- Nb4Fe5Ge (P4/mmm, no. 123): PBEsol net moment 0.39 μB/atom
- In5AlP4Bi2 (P3m1): r2SCAN volume 28.6 Å³/atom
- BaPbTa2O6 (P4/mmm, no. 123): HSE06 calculated band gap 0.00 eV
- ordered Ba0.75Ca0.25Te0.5Se0.5 (Imm2, no. 44): r2SCAN volume 37.7 Å³/atom
- ScHf2Ru9 (R-3m, no. 166): MACE-MPA-0 (machine-learned potential) (remark: without LO-TO splitting) top optical phonon 291 cm-1
- AgCr4MnSe8 (F-43m), -2.4% biaxial strain in the (001) plane: r2SCAN net moment 1.14 μB/atom
- Mg6GaAl (P4/mmm): r2SCAN volume 20.3 Å³/atom
- FeCo2PdN (P4/mmm): RPA@PBEsol (remark: doubtful: it includes the strain energy of another functional's geometry) energy of formation -0.07 eV/atom
- Ag5Sn2 (P-1, no. 2), +1.6% biaxial strain in the (010) plane: HSE06 density of states within about 0.2 eV of the Fermi level 0.242 states/eV per atom
- LaRuRhPt3 (Imma, no. 74): PBEsol (remark: without LO-TO splitting) top optical phonon 259 cm-1
- W2CoPtNi2 (P4mm, no. 99): LDA elastic constant C13 230.3 GPa, elastic constant C33 384.6 GPa, elastic constant C44 160.8 GPa, largest spin moment on one atom 0.680 μB, magnetocrystalline anisotropy (positive for an easy axis) -0.029 meV/atom, magnetocrystalline anisotropy per volume (positive for an easy axis) -0.365 MJ/m³
- Sr4TiCoO8 (Cmmm, no. 65): r2SCAN density 5.311 g/cm³, mean distance to the nearest neighbour 2.086 Å